Task: estimate the r2SCAN result for B on Ga's site next to interstitial H in zinc-blende GaAs (space group F-43m) (charge -1, C3v symmetry, atom: the defect's H, with 1 B as neighbours).
Answer: Einstein frequency along the stiffest axis (all other atoms fixed) 2360 1/cm, Einstein wavenumber along the intermediate principal axis (all other atoms fixed) 986 1/cm and single-atom vibrational frequency in the softest direction with all other atoms frozen 985 1/cm

Task: estimate the PBEsol at r2SCAN's lattice result for the Cl_C-Ga_Si complex in 4H-silicon carbide (4H polytype, charge -2, C1 symmetry, atom: the defect's Cl, with 3 Si and 1 Ga as neighbours).
Answer: Einstein frequency along the stiffest axis (all other atoms fixed) 299 1/cm

Task: estimate the PBEsol at r2SCAN's lattice result for the N_C-Si_C complex in diamond (carbon) (charge 0, Cs symmetry, atom: the defect's N, with 2 C and 1 Si as neighbours).
Answer: Einstein frequency along the stiffest axis (all other atoms fixed) 1047 1/cm

Q: What does r2SCAN give for the S_P-H_i complex in zinc-blende indium phosphide (charge 0, C3v symmetry, atom: the defect's H, with 1 In as neighbours) (remark: the structure may be metastable in r2SCAN)?
A: The Einstein frequency along the stiffest axis (all other atoms fixed) is 1331 1/cm, the Einstein wavenumber along the intermediate principal axis (all other atoms fixed) is 697 1/cm and the single-atom vibrational frequency in the softest direction with all other atoms frozen is 694 1/cm.